* Si3H8* + Cl* → SiH3SiH2SiH2* + HCl* on Ni/Si-terminated NiSi(111) with 6.9 Cl·nm⁻² preadsorbed, 1.16 nm² cell: r2SCAN+rVV10//rev-vdW-DF2 (remark: not checked against measurements; an adsorbed state may be short-lived; the layer rearranges into a higher form than its reference, and a lower one may exist) ΔE_r (each adsorbed species calculated separately) 0.35 eV
* the reaction cyclo[CCCHCHCH]* → CCHCHCHC* on Al-terminated D023-ZrAl3(110): r2SCAN+rVV10//rev-vdW-DF2 (remark: not checked against measurements) ΔE_r (each adsorbed species calculated separately) 0.59 eV
* hydroxylated β-Ga2O3(010) with 5.8 terminal and 5.8 bridging OH/nm², reaction O-H* + Zr(NMe2)4 → O-Zr(NMe2)3* + HNMe2 (first ligand exchange), 1.37 nm² cell: RPBE//r2SCAN+rVV10 (remark: not checked against measurements; a surface atom is also pulled from its site; other bonds change too) overall reaction energy, from separated reactants to separated products -0.09 eV, E_des of the gaseous product -0.19 eV
* the reaction CH3CH(C)NCHCNC(CH)CH2* → CH3CH(C)NCHCNCCH2* + CH* on Ni(111): r2SCAN+rVV10//rev-vdW-DF2 (remark: not checked against measurements) ΔE_r (each adsorbed species calculated separately) 0.34 eV
* Hf(NH2)F3* → Hf(NH2)F2* + F* on Hf/N-terminated HfN(100): rev-vdW-DF2 (remark: this method puts whole depositions too far uphill) ΔE_r (each adsorbed species calculated separately) 0.58 eV
* hfac* + NH3* → Hhfac* + NH2* on Rh(100), Hhfac: hexafluoroacetylacetone (enol), hfac: hexafluoroacetylacetonate: optB88-vdW//rev-vdW-DF2 (remark: not checked against measurements) ΔE_r (each adsorbed species calculated separately) -0.14 eV
* the reaction Pt(CH3)2(CO)2* → Pt(CH3)(CO)2* + CH3* on Pt(111): RPBE//rev-vdW-DF2 (remark: this method puts whole depositions too far uphill; a ligand is bound by another atom than usual) ΔE_r (each adsorbed species calculated separately) -0.17 eV
* mono-I-terminated Si(100)-(2×1) (one I bonded to each dimer atom), etch step (*Si)2(*SiI)SiI + F(g) → (*Si)2SiIF + *SiI• (F• breaking the Si-Si dimer bond), 1.18 nm² cell: r2SCAN+rVV10 (remark: not checked against measurements; includes the strain of a crowded layer) E(product) − E(separated reactants) -3.20 eV
* (2×1)-reconstructed Ge(100) surface with each dimer atom capped by a single H, etch step (*Ge)2(*GeH)Ge• + SF4(g) → (*Ge)2(*GeH)GeF + SF3(g) (the dangling bond taking F from SF4), 1.28 nm² cell: HSE06-D3(BJ)//r2SCAN+rVV10 (remark: not checked against measurements; a structure isn't fully relaxed) energy of the separated products relative to the separated reactants -0.72 eV
* the reaction NiN* → Ni* + N* on Al-terminated Ni2Al3(10-11): optB88-vdW//rev-vdW-DF2 (remark: this method puts whole depositions too far uphill) ΔE_r (each adsorbed species calculated separately) -1.73 eV
* surface step RuH2* + H* → RuH* + H2* on the Al/Ru-terminated (110) face of RuAl: rev-vdW-DF2 (remark: this method puts whole depositions too far uphill) ΔE_r (each adsorbed species calculated separately) 0.32 eV
* breakdown of CH2CCC already adsorbed on Co/Si-terminated CoSi2(110) into CH2C* and C2*: rev-vdW-DF2 (remark: not checked against measurements) ΔE_r (each adsorbed species calculated separately) 0.79 eV